## C15H11NO4S (P-1)
r2SCAN+rVV10 results
number of electrons in occupied 2p states per C atom: 2.8
centroid of the occupied C 2p PDOS (E_VBM = 0): -4.64 eV
number of electrons in occupied 1s states per H atom: 0.7
centroid of the occupied H 1s PDOS (E_VBM = 0): -5.80 eV
number of electrons in occupied 2p states per O atom: 4.6
centroid of the occupied O 2p PDOS (E_VBM = 0): -3.52 eV

## V2Pd8Sn (C2/m)
r2SCAN results
number of electrons in occupied 5p states per Sn atom: 2.6
mean energy of the filled tin 5p states measured from the Fermi level: -4.08 eV

## Y2Ta4In3C3 (C2/c)
r2SCAN results
number of electrons in occupied 5p states per In atom: 2.4
mean energy of the filled indium 5p states measured from the Fermi level: -3.30 eV
number of electrons in occupied 2p states per C atom: 3.3
mean energy of the filled carbon 2p states measured from the Fermi level: -4.28 eV

## NbW2Se2S4 (R3m)
r2SCAN+rVV10 results
number of electrons in occupied 4d states per Nb atom: 4.2
mean energy of the filled niobium 4d states measured from the Fermi level: -2.83 eV
number of electrons in occupied 5d states per W atom: 4.9
mean energy of the filled tungsten 5d states measured from the Fermi level: -3.90 eV
number of electrons in occupied 4p states per Se atom: 4.3
mean energy of the filled selenium 4p states measured from the Fermi level: -2.97 eV